Calculated properties

r2SCAN gives LaMgZn2Si2 (P-3m1) an EFG tensor eigenvalue V_zz for Si of -0.79 ×10²¹ V/m² and an electric field gradient asymmetry η at the silicon nucleus of 0.00.
r2SCAN predicts that YMgPd4Zn2 (R-3m) has an EFG tensor eigenvalue V_zz for Zn of 3.66 ×10²¹ V/m², an electric field gradient asymmetry η at the zinc nucleus of 0.00, a Zn quadrupolar coupling magnitude of 10.8 MHz and a position of the highest-frequency peak in the zinc NQR spectrum of 3.24 MHz.
r2SCAN gives MgZr2Ga9 (P4/mmm) an EFG tensor eigenvalue V_zz for Mg of 0.53 ×10²¹ V/m², an electric field gradient asymmetry η at the magnesium nucleus of 0.00, a Mg quadrupolar coupling magnitude of 2.54 MHz, a position of the highest-frequency peak in the magnesium NQR spectrum of 0.763 MHz, an EFG tensor eigenvalue V_zz for Zr of 0.20 ×10²¹ V/m² and an electric field gradient asymmetry η at the zirconium nucleus of 0.00.
r²SCAN+U gives RbCa2NpBr8 (P2/m) an EFG tensor eigenvalue V_zz for Rb of -1.62 ×10²¹ V/m², an electric field gradient asymmetry η at the rubidium nucleus of 0.80, a Rb quadrupolar coupling magnitude of 5.24 MHz, a position of the highest-frequency peak in the rubidium NQR spectrum of 2.89 MHz, an EFG tensor eigenvalue V_zz for Ca of 1.05 ×10²¹ V/m² and an electric field gradient asymmetry η at the calcium nucleus of 0.62.
r²SCAN+U gives HgMnO3 (P-1) an EFG tensor eigenvalue V_zz for Mn of -1.30 ×10²¹ V/m², an electric field gradient asymmetry η at the manganese nucleus of 0.95, a Mn quadrupolar coupling magnitude of 10.4 MHz and a position of the highest-frequency peak in the manganese NQR spectrum of 2.77 MHz.
r²SCAN+rVV10 predicts that Cs3Na3MgI8 (R-3m) has an EFG tensor eigenvalue V_zz for Cs of -9.23 ×10²¹ V/m², an electric field gradient asymmetry η at the cesium nucleus of 0.16, a Cs quadrupolar coupling magnitude of 0.765 MHz, a position of the highest-frequency peak in the cesium NQR spectrum of 0.164 MHz, an EFG tensor eigenvalue V_zz for Na of 0.23 ×10²¹ V/m² and an electric field gradient asymmetry η at the sodium nucleus of 0.03.
r²SCAN+rVV10 predicts that TlMgScCl6 (P-31c) has an EFG tensor eigenvalue V_zz for Sc of -0.032 ×10²¹ V/m², an electric field gradient asymmetry η at the scandium nucleus of 0.00, a Sc quadrupolar coupling magnitude of 0.172 MHz, a position of the highest-frequency peak in the scandium NQR spectrum of 0.037 MHz, an EFG tensor eigenvalue V_zz for Cl of -5.22 ×10²¹ V/m² and an electric field gradient asymmetry η at the chlorine nucleus of 0.42.
r²SCAN+rVV10 predicts that Rb3K3PbI8 (R-3m) has an EFG tensor eigenvalue V_zz for Rb of -1.40 ×10²¹ V/m², an electric field gradient asymmetry η at the rubidium nucleus of 0.77, a Rb quadrupolar coupling magnitude of 4.52 MHz, a position of the highest-frequency peak in the rubidium NQR spectrum of 2.48 MHz, an EFG tensor eigenvalue V_zz for K of 0.46 ×10²¹ V/m² and an electric field gradient asymmetry η at the potassium nucleus of 0.53.